r2SCAN meta-GGA run on Pb5Sn2Te7 [Immm] finished: formation enthalpy = -0.44 eV/atom
DFT-LDA run on PdWS2Se2 [P-3m1, no. 164] finished: DOS near EF (about ±0.2 eV) = 0.291 states/eV per atom
DFT (PBEsol) run on Mg2Co5O7 [Imm2, no. 44] finished: magnetization M = 1.06 μB/atom
r2SCAN meta-GGA run on La2GdAg [I4/mmm, no. 139] finished: DOS near EF (about ±0.2 eV) = 1.166 states/eV per atom, electron spin polarization in an energy window around EF = -8.31 %, largest on-site spin moment = 7.343 μ_B
DFT (PBEsol) run on Hf3ZrO2Te2 [P3m1, no. 156] finished: V/N = 17.1 Å^3/atom
r2SCAN+rVV10 run on SnSTe [P3m1, no. 156] finished: V/N = 27.7 Å^3/atom
vdW-DF2 run on FeCo4Pd2Pt3 [Pmm2, no. 25], under 15 GPa finished: magnetization M = 1.13 μB/atom
HSE06 hybrid DFT run on CdZn2STe2 [C222, no. 21], ε_biax = +1% in the (001) plane finished: theoretical direct gap Eg,dir = 0.833 eV, total energy per atom referenced to zero strain = 1.297 meV atom⁻¹, average in-plane normal stress (+ tensile, − compressive) = 0.824 GPa
DFT (PBEsol) run on Pd3NiAu2 [P4/mmm, no. 123], AFM stacking of FM (100) layers finished: ρ = 14.56 g/cm³, mean nearest-neighbour distance = 2.671 angstrom
rev-vdW-DF2 run on SnReMoS6 [P3m1, no. 156] finished: magnetization M = 0.08 μB/atom
MS1 run on SrIn [R-3m, no. 166], optimized from the CuPt prototype finished: DOS near EF (about ±0.2 eV) = 0.920 states/eV per atom, average vF = 5.058 10⁵ m/s, relative energy vs. the R-3m polymorph = 155.8 meV atom⁻¹
rVV10 run on Sb4TeSe3Cl4 [P3m1, no. 156], ε_biax = -0.8% in the (0001) plane (remark: doubtful: two programs disagree under rVV10) finished: hole effective mass (harmonic mean over directions) = 0.855 mₑ